Calculated properties

compound & symmetry & case & method & remark & result \\
\hline
GaEt3 adsorbed on bare NiAl(110) & - & coverage 1.08 per nm², reacted: split into GaC4H10 (on Al and Ni) and C2H5 (on Al and Ni), 1 Ga-C bond opened & r2SCAN+rVV10 & this method missed its lab check; other products may be lower & energy change on reactive adsorption of the gas-phase molecule (negative if exothermic) -1.58 eV \\
β-SiC & - & Al_C & DD-RSH-CAM & - & r_min(Al–C), charge state q = +5 1.97 angstrom; displacement of Al from the lattice site in charge state +5 1.61 angstrom; r_min(Al–C), charge state q = +4 2.01 angstrom; displacement of Al from the lattice site in charge state +4 1.53 angstrom; r_min(Al–C), charge state q = +3 2.05 angstrom; displacement of Al from the lattice site in charge state +3 1.42 angstrom \\
amorphous-phase In2O3 & - & O atom (bonded to 4 In; 3.29 Å from the defect) at interstitial H (charge -1; as a hydroxyl; nearest metals In at 2.7 Å, In at 2.8 Å, In at 2.9 Å, In at 3.0 Å and In at 3.1 Å) & r²SCAN & not checked against measurements; a learned potential made the glass; it may ionize in a larger cell; metals trap two of the electrons, and in HSE06 such forms are almost never as stable as charge +1; without the cell's charged background, about 0.2 eV higher per unit of positive charge; with the core hole its sign may differ & initial-state O 1s core-level binding energy shift relative to the O average in the defect-free film 0.59 eV; initial-state O 1s core-level shift (CLS) from the same atom's binding energy in the pristine structure -0.12 eV \\
a-In-Ga-O (cation ratio In:Ga = 2:1) & - & O atom (bonded to 2 In and 1 Ga; 3.67 Å from the defect) at interstitial H (charge +1; as a hydroxyl; nearest metals Ga at 2.4 Å, In at 2.4 Å, Ga at 2.6 Å, Ga at 2.6 Å and In at 2.8 Å) & HSE06 on r2SCAN geometries & such values missed their lab check; a learned potential made the glass; includes a lasting rearrangement of the glass & ¹⁷O quadrupole coupling constant (C_Q) 5.83 MHz \\
isolated slab with 5 metal-atom layers built from bulk P21/c Hf0.5Zr0.5O2 in the (111) orientation & - & layer-by-layer Hf/Zr alternation, 4 O-to-NH substitution(s) per surface in a 49 Å² cell & r2SCAN+rVV10 & the same calculation in HSE06 missed its lab check; sensitive to the arrangement of H; the k-mesh can miss a band edge & depth of the bulk valence band maximum below the higher of the two surface vacuum levels 5.66 eV; ionization energy from the bulk VBM at the surface with the lower vacuum level 5.63 eV \\
amorphous TiO2 with 4.1 OH per nm² & - & reaction C2H3O2* + H2O → AcOH + OH* at a full inhibitor layer of acetic acid (bound by AcOH + OH* → C2H3O2* + H2O; 4.1 per nm²), 1.46 nm² cell & ωB97M-V//r2SCAN+rVV10 & r2SCAN+rVV10 missed its lab check on layers' densities and losses; one patch of a glass that a learned potential made & transition-state energy relative to the separated reactants -0.53 eV; final-state energy with products adsorbed, relative to reactants at infinite separation -0.66 eV; reaction energy including product desorption, relative to the separated reactants 0.66 eV; energy of desorption of the volatile product 1.32 eV \\
Ir(O2CH)(g) dissociating to Ir(g) and O2CH(g) & - & - & CCSD(T)//ωB97X-D3(BJ) & not checked against measurements; a ground state's spin is unsure & dissociation energy at 0 K 3.30 eV \\
amorphous-phase InGaZnO4 & - & In atom (bonded to 6 O; 3.83 Å from the defect) at interstitial H (charge -1; as H on metal; nearest metals Zn at 1.7 Å, Ga at 1.9 Å, In at 3.0 Å, In at 3.3 Å and Zn at 3.4 Å) & r²SCAN & such values missed their lab check, which had only other elements; a learned potential made the glass; usually not the lowest form at this charge & C_Q (e²qQ/h) of ¹¹⁵In 155 MHz; electric-field-gradient (EFG) asymmetry η 0.60 \\
zinc-blende SiGe & F-43m & vacancy of Si next to interstitial H, an ordered alloy, charge -1, C3v symmetry, local vibrational mode: the highest of 2, mainly a stretch of Ge-H & PBEsol at r2SCAN's lattice & the ground state's spin is unsure; another spin is lower in r2SCAN & ω_harm (64-site cell, 1 k-point) 1803 cm^-1 \\
aq. reaction producing H2O + GeH(GeH3)2(OGeH3) from H2O2 + GeH(GeH3)3 & - & pure water as a continuum only, non-dissociated solutes at 1 mol/L & PBE0-D3(BJ)/SMD//B3LYP-D4 & checked against only a few measurements & reaction free energy at 25 °C -319.1 kJ mol⁻¹ \\
gas-phase ligand exchange Mo(CH2CHCH2)Cp(CO)2 + SiH2Cl2 → MoCpCl(CO)2 + SiH2ClCH2CHCH2 & - & - & transition-state theory with Eckart tunneling on PBE0-D3(BJ)//ωB97X-D3(BJ) & not checked against measurements; part of the path wasn't followed, so the barrier may be higher & log10(k∞/cm³ molecule⁻¹ s⁻¹) at 100 °C -35.9; log10(k∞/cm³ molecule⁻¹ s⁻¹) at 200 °C -31.6; log10(k∞/cm³ molecule⁻¹ s⁻¹) at 300 °C -28.7; log10(k∞/cm³ molecule⁻¹ s⁻¹) at 400 °C -26.7 \\
rutile TiO2 with 1 Al for Ti and 1 F for O in 8 formula units & - & lowest arrangement found, (001) film at -2% biaxial strain, space group Cm, the ideal rutile cell's axes a ≤ b & LDA & not checked against measurements & a-axis lattice constant 4.446 angstrom; cell length b 4.446 angstrom; unit-cell edge length c 2.957 angstrom; V/f.u. 29.22 Å^3; max. cell-angle deviation from 90° 0.8 degrees \\
gaseous SnOI2 & - & name: diiodooxotin & ωB97M-V without VV10//ωB97X-D3(BJ) & - & molecular dipole moment 3.84 D \\
one Hf atom on free-standing pristine monolayer 1H-NbS2 & - & where it lands & rev-vdW-DF2 & - & electrons lost by Hf according to Bader charge analysis 1.63 e; local magnetic moment on the Hf atom from Hirshfeld partitioning 0.00 μ_B; spin moment of the whole cell (N↑ − N↓) 0 μ_B; shortest Hf–S interatomic distance 2.32 angstrom; shortest Hf–Nb interatomic distance 3.13 angstrom \\
a free-standing (110) film of 3 cation layers cut from cubic (Fm-3m) ZrO2 & - & bare, held to its symmetry & LDA on r2SCAN+rVV10 geometries & not checked against measurements; keeps its phase only while its symmetry is held & E_surf (mean of both faces) 1.97 J m⁻²; ΔE vs. bulk monoclinic (P21/c) 1590.8 meV per cation; magnitude of the vacuum-level step across the film 0.00 eV \\
α-cristobalite SiO2(101) surface with 4.9 single silanol groups per nm² & - & Cl atom (in Cl3H2HfO3Ti; bonded to Ti; accepting an H bond from O; one of 3 alike) of the adsorbed product of the step Hf-O-H* + TiCl4 → Hf-O-TiCl3* + HCl (earlier: HfCl4 binds at O-H and loses Cl as HCl, then H2O replaces the grafted group's Cl with OH, releasing HCl (three times)), 0.61 nm⁻² coverage & PBEsol ΔSCF on r2SCAN+rVV10 geometries & not checked against measurements; the product may have lower forms & Cl 2p3/2 CLS vs. Ti-bonded Cl in gas-phase TiCl4 -1.56 eV \\
clean Rh(111) & - & C atom (bonded to 3 F, and to Rh of the surface) of intact adsorbed CF3, 1.01 nm⁻² coverage & PBEsol ΔSCF on r2SCAN+rVV10 geometries & its lab check passed, but had no case like this & C 1s core-level binding energy relative to EF (calibrated against one experimental peak) 289.17 eV \\
amorphous Si3N4 surface terminated with 4.3 NH2 and 4.3 NH per nm² & - & etch step (*N)2(*NH)Si(NH2) + HF(g) → (*N)2SiF(NH2)···*NH2 (HF adding across the Si-N back bond (to *NH), with a neighbouring group of the surface as the proton's relay), at the Si that starts bonded to N at 1.71, N at 1.71, N at 1.81 and N at 1.85 Å, 1.16 nm² cell & r2SCAN+rVV10 & this method missed its lab check on barriers; a higher saddle may lie on the way; its edge-sharing tetrahedra may be unusually reactive; one patch of a glass that a learned potential made; one site of one small amorphous model; the saddle covers only a later part of the step; the surface is metastable, as it has a lower form & barrier height above the first point on the reaction path 1.55 eV; transition-state energy relative to the separated reactants 0.62 eV \\
gas-phase electron-impact dissociative ionization BHCl + e⁻ → H⁺ + BCl + 2e⁻ & - & - & ωB97M-V//ωB97X-D3(BJ) & not checked against measurements & minimum energy thermochemically required for the reaction at 0 K 16.05 eV \\
amorphous HfO2 with 6.7 OH per nm² & - & reaction O-H* + HfCp2Cl2 → O-Hf(C5H5)Cl2* + CpH (HfCp2Cl2 = dichlorobis(cyclopentadienyl)hafnium) at a full inhibitor layer of bis(dimethylamino)dimethylsilane (bound by SiMe2(NMe2)2 + H* → SiC4H12N* + C2H7N; 1.7 per nm²), 1.19 nm² cell & ωB97M-V//r2SCAN+rVV10 & not checked against measurements; includes a rearrangement of the surface; one patch of a glass that a learned potential made & final-state energy with products adsorbed, relative to reactants at infinite separation -0.75 eV; reaction energy including product desorption, relative to the separated reactants -0.17 eV \\
third transition state in the aqueous cleavage of the Si-O bond of Si(OH)3-OAs(OH)2 (a cluster model of arsenic-doped oxide) by HF with H3O⁺ & - & 3 further explicit waters, etchant at 1 mol/L, its parts already together, associative path; at this point: H transfer & B3LYP-D4/C-PCM & - & Si–O distance to the leaving group 1.809 angstrom; magnitude of the imaginary wavenumber 664 cm^-1 \\
vitreous AlN & - & one He atom, min.-energy site, 1 cell, d(center–nearest atom) = 2.29 Å in pristine glass, min. contact d(He···Al) = 2.34 Å & r2SCAN+rVV10 & not checked against measurements; a learned potential made the glass & dissolution energy (referenced to the free gas, negative if favorable) 0.55 eV; change in zero-point energy on dissolution 0.07 eV \\
gaseous Mg(tBu)Cl⁺ & - & doublet, cation of: (tert-butyl)chloromagnesium & ωB97X-D3(BJ) & - & Mg partial atomic charge (Hirshfeld) 0.74 e; t-butyl Hirshfeld charge 0.54 e; Cl partial atomic charge (Hirshfeld) -0.29 e; net Hirshfeld spin population at the Mg site 0.10; Hirshfeld spin population on the tert-butyl ligand 0.89; net Hirshfeld spin population at the Cl site 0.01 \\
aqueous conversion of [Al(C5H8NO4)(OH)(H2O)4]⁺ (octahedral, singlet, ligand bound by 1 carboxyl O, protonated at amine N) to [Al(C5H7NO4)(H2O)3]⁺ (octahedral, singlet, ligand bound by 1 amine N and 2 carboxyl O) & - & balanced by liquid water; ligand, in any protonation state: L-glutamate & PBE0-D3(BJ)/SMD//B3LYP-D4 with no outer waters & not checked against measurements & standard free energy change ΔG° at 25 °C -10.3 kJ mol⁻¹ \\